1. the reaction SiH4* + Br* → SiH3* + HBr* on Si-terminated TiSi(210) (axes b < c < a): optB88-vdW//rev-vdW-DF2 (remark: not checked against measurements) surface reaction energy ΔE, each adsorbate in its own cell 1.29 eV
2. reaction Ru(C6H6)(chd)* → Ru(cyclo[CCHCHCHCHCH])(chd)* + H* on Ru(10-11), chd: 1,3-cyclohexadiene: optB88-vdW//rev-vdW-DF2 (remark: this method puts whole depositions too far uphill) surface reaction energy ΔE, each adsorbate in its own cell -3.02 eV
3. amorphous Si3N4 surface with 4.3 NH2 nm⁻² and 4.3 NH nm⁻², reaction [C5H7O2]* + MoOF4 → F* + [C5H7O2]MoOF3 at a full inhibitor layer of acetylacetone (enol) (bound by Hacac + NH2* → C5H7O2* + NH3; 3.4 per nm²), less one molecule per cell,, cell footprint 1.16 nm²: rev-vdW-DF2//r²SCAN+rVV10 (remark: not checked against measurements; its edge-sharing tetrahedra may be unusually reactive; one patch of a glass that a learned potential made; the slab has a lower form) adsorbed-product state energy with respect to the isolated reactants -0.39 eV, overall reaction energy, separated reactants to separated products -0.71 eV
4. Ni(111) surface reaction H* + Al(CH3)* → CH4* + Al*: optB88-vdW//rev-vdW-DF2 (remark: this method puts whole depositions too far uphill) surface reaction energy ΔE, each adsorbate in its own cell 0.66 eV
5. Mo(110) with 0.9×10¹⁴ F/cm² on its terrace, etch step *MoF5 + *F → MoF6(g) (the Mo is an adatom, and takes F from the terrace), simulation cell with a 1.12 nm² cross-section parallel to the surface: RPBE//r²SCAN+rVV10 (remark: not checked against measurements; the initial surface has a lower form) ΔE_rxn (to separated products) 2.65 eV, reaction energy to the adsorbed product in its lowest form found 1.24 eV
6. decomposition of surface-bound CHCHC to surface-bound CCHC and H on Rh(111) with 4.0 coadsorbed N atoms per nm², 1.01 nm² of surface per periodic cell: optB88-vdW//rev-vdW-DF2 (remark: not checked against measurements) surface reaction energy ΔE, each adsorbate in its own cell 0.60 eV
7. W (110), bare, reaction [C2H5O]* + HfCl4 → Cl* + [C2H5O]HfCl3 at a full inhibitor layer of ethanol (bound by EtOH → C2H5O* + ½ H2; 6.7 per nm²), less one molecule per cell,, cell footprint 1.48 nm²: rev-vdW-DF2//r²SCAN+rVV10 (remark: not checked against measurements; the reference layer relaxed to a lower form) adsorbed-product state energy with respect to the isolated reactants -0.84 eV
8. loss of a C atom from CHCC* to the Al/Sc-terminated Al3Sc(111) surface, leaving CHC* + C*: r²SCAN+rVV10//rev-vdW-DF2 (remark: not checked against measurements; an adsorbed atom has sunk below the surface) surface reaction energy ΔE, each adsorbate in its own cell 0.00 eV
9. formation of cyclo[C(CH)CCCHCH]* and H* from cyclo[C(CH)CCHCHCH]* on the Si termination of IrSi(011) (lattice constants b < a < c): rev-vdW-DF2 (remark: not checked against measurements) surface reaction energy ΔE, each adsorbate in its own cell 0.14 eV
10. breakdown of CCCCC already adsorbed on Al-terminated θ-CuAl2(001) into co-products CCC* and C2*: optB88-vdW//rev-vdW-DF2 (remark: not checked against measurements; the surface itself rearranges) surface reaction energy ΔE, each adsorbate in its own cell 0.29 eV
11. CH2* + OH* formation from CH2OH* on the (10-11) plane of ε-TaN with a terminating N layer: optB88-vdW//rev-vdW-DF2 (remark: not checked against measurements) surface reaction energy ΔE, each adsorbate in its own cell -2.16 eV
12. clean InAs (110) facet, reaction Bi (adatom) + As (top layer) → Bi (top layer) + As (adatom) (an adatom's exchange into the top layer), cell cross-section 1.57 nm² parallel to the surface: r²SCAN+rVV10 (remark: not checked against measurements) reaction energy ΔE 0.60 eV, reaction energy to the product at the most stable site found 0.54 eV